| Crystal | Space group | Case | Functional | Remark | Formation energy [eV] |
|---|---|---|---|---|---|
| Mg9In2Sn | P4/mmm | neutral indium-site vacancy, 24-atom simulation cell, with respect to the elemental phases | HSE06 | doubtful: it includes the strain energy of another functional's geometry | 1.4 |
| copper trifluoride | Im-3 | neutral copper self-interstitial, 32-atom simulation cell, F-rich chemical potentials | r2SCAN | doubtful | 3.0 |
| YSc2AlN4 | C2/m | neutral scandium-site vacancy, 32-atom simulation cell, with respect to the elemental phases | SevenNet-l3i5 (machine-learned potential) | - | 7.2 |
| Mn2FeAl | F-43m | neutral aluminum on the manganese site (next to 4 Fe and 4 Mn), 32-atom simulation cell, with respect to the elemental phases | r2SCAN+rVV10 | - | -1.1 |
| SrMg5In2 | Immm | neutral indium on the magnesium site (9-fold site), 24-atom simulation cell, with respect to the elemental phases | PBEsol | doubtful: it relaxed to a cell whose proportions differ from the given one's by over 8% | -0.2 |
| Y5Sc3 | P4mm | neutral scandium self-interstitial, 32-atom simulation cell, Sc-rich chemical potentials | r2SCAN | - | 1.2 |
| ordered Sn0.5Ge0.5Se2 | P-42c | neutral germanium-site vacancy, 24-atom simulation cell, with respect to the elemental phases | vdW-DF-C09 | doubtful: it includes the strain energy of another functional's geometry | 1.5 |
| MgCoNi2C | P4/mmm | neutral Mg-on-Co antisite, 30-atom cell, from the pure elements | MACE-MPA-0 (machine-learned potential) | - | 0.7 |
| Zr6BI12 | R-3 | neutral zirconium-site vacancy, 38-atom simulation cell, with respect to the elemental phases | HSE06 | doubtful: it includes the strain energy of another functional's geometry | 2.9 |
| SrRh2SiGe | I4mm | neutral rhodium-site vacancy, 25-atom simulation cell, with respect to the elemental phases | PET-MAD-S 1.6 (machine-learned potential) | - | 2.7 |
| MgYScAl | F-43m | neutral Al-on-Y antisite, 32-atom cell, from the pure elements | SCAN | doubtful: it includes the strain energy of another functional's geometry | 1.0 |
| Cu2InAlS2Se2 | C2 | neutral Cu vacancy (site 1 of 2), 32-atom cell, from the pure elements | r2SCAN | - | 0.6 |
| HfZr2TiS8 | Cm | neutral hafnium on the zirconium site (site 2 of 2), 24-atom simulation cell, with respect to the elemental phases | rVV10 | - | 0.0 |
| SnGeSi4 | P3m1 | neutral silicon-site vacancy (site 7 of 8), 36-atom simulation cell, with respect to the elemental phases | PBEsol | - | 1.0 |
| Hf2Ta3Ge4 | P2_1/c | neutral germanium on the tantalum site (14-fold site), 36-atom simulation cell, with respect to the elemental phases | revTPSS | doubtful: it includes the strain energy of another functional's geometry | 3.5 |
| Hf2CN | R3m | neutral nitrogen on the carbon site, 28-atom simulation cell, with respect to the elemental phases | optB88-vdW | doubtful: it includes the strain energy of another functional's geometry | -2.8 |